Computed values

VMnSi2 (space group P21) was studied in WC (remark: doubtful: it includes the strain energy of another functional's geometry), where its ΔEf equals -0.5 eV/atom.